rev-vdW-DF2 gives h-boron nitride [P6_3/mmc, No. 194] (+2.4% (0001) biaxial strain) (remark: doubtful) a directional harmonic mean hole mass ⟨1/mh*⟩⁻¹ of 0.969 m_e. DFT (PBE) gives ordered Sn0.5Ge0.5Se0.5Te0.5 [R3m, No. 160] (sheared by +3.38% between the [0001] and [1-100] axes) (remark: doubtful: the gap is so narrow that the bands may be inverted) a directional harmonic mean hole mass ⟨1/mh*⟩⁻¹ of 0.116 m_e. DFT (PBE) gives Ca2ZrTiO6 [Fm-3m] (on the lattice of Sr2ZrTiO6) (remark: doubtful) a directional harmonic mean hole mass ⟨1/mh*⟩⁻¹ of 1.286 m_e. DFT (PBEsol) predicts that A-type lanthanum sesquioxide (remark: doubtful) has a directional harmonic mean hole mass ⟨1/mh*⟩⁻¹ of 1.619 m_e. r2SCAN+D3(BJ) gives an isolated sheet of ordered GaTe0.25Se0.25S0.5 (isotropic in-plane strain of +2%) a directional harmonic mean hole mass ⟨1/mh*⟩⁻¹ of 0.234 m_e, a total energy per atom referenced to zero strain of 7.024 meV per atom and an average in-plane stress σ2D (+ tensile, − compressive) of 1.829 N/m. DFT (PBE) gives GaInCdSe4 [I-4, No. 82] (-1.5% (110) biaxial strain) a directional harmonic mean hole mass ⟨1/mh*⟩⁻¹ of 0.276 m_e, a total energy per atom referenced to zero strain of 2.842 meV per atom and an average in-plane stress (tensile positive) of -0.997 GPa. DFT (PBEsol) predicts that ordered SnS0.5Se1.5 [C2, No. 5] has a directional harmonic mean hole mass ⟨1/mh*⟩⁻¹ of 0.387 m_e. WC gives defect chalcopyrite mercury selenogallate a directional harmonic mean hole mass ⟨1/mh*⟩⁻¹ of 0.251 m_e. DFT (PBE) predicts that BaCaSn2O6 [Imm2] (remark: doubtful) has a directional harmonic mean hole mass ⟨1/mh*⟩⁻¹ of 2.250 m_e. DFT (PBEsol) gives a sheet of Sb2Se3 (+4% uniaxial strain along a shortest lattice vector, other dimensions held) a directional harmonic mean hole mass ⟨1/mh*⟩⁻¹ of 0.749 m_e, a total energy per atom referenced to zero strain of 8.678 meV per atom and an in-plane uniaxial stress (+ tensile, − compressive) of 1.743 N/m. DFT (PBEsol) gives ordered AgTa0.5Nb0.5O3 [R3, No. 146] (+3.6% (0001) biaxial strain) (remark: doubtful) a directional harmonic mean hole mass ⟨1/mh*⟩⁻¹ of 2.862 m_e. DFT (PBEsol) predicts that Lu2S3 [R-3c] has a directional harmonic mean hole mass ⟨1/mh*⟩⁻¹ of 0.495 m_e. PBE+D3 gives ordered Cd0.5Zn0.5Te [R3m, No. 160] (-3.6% (0001) biaxial strain) a directional harmonic mean hole mass ⟨1/mh*⟩⁻¹ of 0.162 m_e, a total energy per atom referenced to zero strain of 22.44 meV per atom and an average in-plane stress (tensile positive) of -3.243 GPa. DFT (PBEsol) predicts that Ti2SnBaO6 [P4/mmm, No. 123] (remark: doubtful) has a directional harmonic mean hole mass ⟨1/mh*⟩⁻¹ of 0.836 m_e. r2SCAN+D4 gives ordered K1.5Na0.5TeO3 [P-3, No. 147] (-1.2% (0001) biaxial strain) a directional harmonic mean hole mass ⟨1/mh*⟩⁻¹ of 2.074 m_e, a total energy per atom referenced to zero strain of 1.962 meV per atom and an average in-plane stress (tensile positive) of -1.147 GPa. LDA (VWN) gives Sc2Ge2Te5 [P-3m1, No. 164] a directional harmonic mean hole mass ⟨1/mh*⟩⁻¹ of 0.789 m_e. DFT (PBE) predicts that PbS (lead monosulfide) [Fm-3m, No. 225] (lattice fixed to that of BaS) has a directional harmonic mean hole mass ⟨1/mh*⟩⁻¹ of 0.272 m_e. Measurements on unstrained PbS (halite, Fm-3m) find a hole mass of 0.1 m_e (density-of-states). r2SCAN+D3(BJ) predicts that Sn3S4Se2 [Cm, No. 8] (-2.25% (001) biaxial strain) has a directional harmonic mean hole mass ⟨1/mh*⟩⁻¹ of 0.631 m_e, a total energy per atom referenced to zero strain of 12.51 meV per atom and an average in-plane stress (tensile positive) of -3.807 GPa. PBE+D3(BJ) gives ordered W0.75Mo0.25S1.5Se0.5 [Imm2, No. 44] a directional harmonic mean hole mass ⟨1/mh*⟩⁻¹ of 0.724 m_e. DFT (PBEsol) predicts that wurtzite aluminium nitride (uniaxial strain ∥ [0001]: +2%) has a directional harmonic mean hole mass ⟨1/mh*⟩⁻¹ of 0.734 m_e, a total energy per atom referenced to zero strain of 4.136 meV per atom and an axial stress under uniaxial loading (tensile positive) of 6.495 GPa. DFT (PBE) gives TaLi2SbO6 [P4/m, No. 83] (remark: doubtful) a directional harmonic mean hole mass ⟨1/mh*⟩⁻¹ of 1.615 m_e. PBE+D3(BJ) predicts that Ca6P3Br2Cl [P31m, No. 157] (remark: doubtful) has a directional harmonic mean hole mass ⟨1/mh*⟩⁻¹ of 1.210 m_e. DFT (PBE) gives SnZr3Ba4O12 [Im-3m, No. 229] a directional harmonic mean hole mass ⟨1/mh*⟩⁻¹ of 1.202 m_e. DFT (PBEsol) gives an isolated sheet of ordered GeS0.5Se0.5 a directional harmonic mean hole mass ⟨1/mh*⟩⁻¹ of 0.169 m_e.